{"compound": "Mg6CdZnO8", "space_group": "P2/m", "system": "+1.5% biaxial strain in the (010) plane", "method": "vdW-DF-C09", "volume [Å³ per atom]": 10.3}
{"compound": "FeNbO6Sn2", "space_group": "P4/mmm, no. 123", "system": "at 6 GPa", "method": "PBE", "density of states within about 0.2 eV of the Fermi level [states/eV per atom]": 0.335, "spin polarisation near the Fermi level [%]": -66.02, "largest spin moment on one atom [μB]": 2.166}
{"compound": "Cu6GeZn", "space_group": "P-6m2, no. 187", "system": "+2% uniaxial strain along [0001]", "method": "LDA", "density of states within about 0.2 eV of the Fermi level [states/eV per atom]": 0.299}
{"compound": "Au2CaS4Zr", "space_group": "Pc, no. 7", "method": "SevenNet-l3i5 (machine-learned potential)", "remark": "without LO-TO splitting", "highest zone-center phonon [cm⁻¹]": 357}
{"compound": "AlCo2O4", "space_group": "Fd-3m, no. 227", "method": "AM05", "magnetic moment [μB per atom]": 1.00}
{"compound": "InS3Sc", "space_group": "P6_3/mmc, no. 194", "method": "MACE-MPA-0 (machine-learned potential)", "formation energy [eV per atom]": -1.11}
{"compound": "CCu2OV6", "space_group": "P4/mmm, no. 123", "system": "+3% biaxial strain in the (001) plane, other dimensions held", "method": "PBE", "density of states within about 0.2 eV of the Fermi level [states/eV per atom]": 1.131, "mean in-plane stress, positive in tension [GPa]": 11.59}
{"compound": "HfNbP2", "space_group": "P-3m1, no. 164", "system": "P-3m1 order with 25% unlike pairs", "method": "r2SCAN", "remark": "doubtful: it includes the strain energy of another functional's geometry", "formation energy [eV per atom]": -1.15}
{"compound": "Ba4Bi3NaO", "space_group": "I4/mcm, no. 140", "method": "PBEsol", "volume [Å³ per atom]": 35.7}
{"compound": "Nb2CSi", "space_group": "R-3m", "system": "at 5 GPa", "method": "RPBE", "density of states within about 0.2 eV of the Fermi level [states/eV per atom]": 0.667, "mean Fermi velocity [10⁵ m/s]": 4.730}
{"compound": "AsBiN2Sr6", "space_group": "Fm-3m, no. 225", "system": "on the lattice of Sr6N2BiSb", "method": "HSE06@PBE", "theoretical smallest direct gap [eV]": 1.200}
{"compound": "MoN3Nb2", "space_group": "Immm, no. 71", "method": "PBE", "density [g/cm³]": 8.456, "mean distance to the nearest neighbour [Å]": 2.183, "lattice constant a [Å]": 3.107, "lattice constant b [Å]": 4.396, "lattice constant c [Å]": 9.312, "mean distance from the Mo site to its 6 nearest neighbours [Å]": 2.199}
{"compound": "GeSb2Se2Te2", "system": "two-dimensional crystal, -1% uniaxial strain in its plane, at right angles to a shortest lattice vector", "method": "rVV10", "remark": "doubtful", "electron affinity [eV]": 4.14}
{"compound": "CdZnTe2", "space_group": "R3m", "system": "-0.75% biaxial strain in the (0001) plane", "method": "MACE-MPA-0 (machine-learned potential)", "energy relative to the unstrained cell [meV/atom]": 0.891, "mean in-plane stress, positive in tension [GPa]": -0.581}
{"compound": "Cd2MgS3", "space_group": "P3m1", "system": "+2.4% biaxial strain in the (0001) plane", "method": "PBEsol", "volume [Å³ per atom]": 24.7}
{"compound": "Si4TiV", "space_group": "F222, no. 22", "system": "-2% biaxial strain in the (100) plane", "method": "PBEsol", "density of states within about 0.2 eV of the Fermi level [states/eV per atom]": 0.292, "energy relative to the unstrained cell [meV/atom]": 14.43, "mean in-plane stress, positive in tension [GPa]": -9.273}
{"compound": "zinc-blende SZn", "system": "+2.4% biaxial strain in the (001) plane, other dimensions held", "method": "HSE06@PBE", "theoretical band gap [eV]": 2.85, "measured": "unstrained SZn (cubic, F-43m): band gap 3.68 eV (298 K)"}
{"compound": "marcasite FeS2", "space_group": "Pnnm, no. 58", "system": "+3% biaxial strain in the (001) plane, other dimensions held", "method": "PBE", "mean distance to the nearest neighbour [Å]": 2.272, "shortest distance from S to its first shell of neighbours [Å]": 2.272, "longest distance from S to its first shell of neighbours [Å]": 2.336}
{"compound": "CdO6Sn2Zn", "space_group": "R3, no. 146", "method": "HSE06@PBE", "theoretical smallest direct gap [eV]": 2.716}
{"compound": "LiMn2S4", "space_group": "Fd-3m, no. 227", "method": "PBE", "largest spin moment on one atom [μB]": 2.517}
{"compound": "GeNiPd", "space_group": "P3m1, no. 156", "system": "+1.6% biaxial strain in the (0001) plane, other dimensions held", "method": "MACE-MPA-0 (machine-learned potential)", "energy relative to the unstrained cell [meV/atom]": 7.735, "mean in-plane stress, positive in tension [GPa]": 5.157}
{"compound": "AlCdZr4", "space_group": "P-6m2, no. 187", "method": "PBEsol", "formation energy [eV per atom]": -0.22}
{"compound": "CaO6PbSn2", "space_group": "I-42m, no. 121", "method": "PBE", "formation energy [eV per atom]": -1.78}
{"compound": "SnNiTe2", "space_group": "R-3m", "method": "PET-OMat-S (machine-learned potential)", "volume [Å³ per atom]": 24.3}